Calculated properties

Calculations on the gas-phase ligand-exchange reaction W(CH3)3F3 + Al(CH3)3 → W(CH3)4F2 + Al(CH3)2F with ωB97M-V//ωB97X-D3(BJ) yield a Eckart tunneling factor at the highest transition state (100 °C) of 1, a Eckart tunneling factor at the highest transition state (200 °C) of 1, a Eckart tunneling factor at the highest transition state (300 °C) of 1 and a Eckart tunneling factor at the highest transition state (400 °C) of 1.
Calculations on the gas-phase protolysis BCl2OH + H2O → BCl(OH)2 + HCl with ωB97M-V//ωB97X-D3(BJ) yield a Eckart tunneling factor at the highest transition state (100 °C) of 1.6, a Eckart tunneling factor at the highest transition state (200 °C) of 1.4, a Eckart tunneling factor at the highest transition state (300 °C) of 1.2 and a Eckart tunneling factor at the highest transition state (400 °C) of 1.2.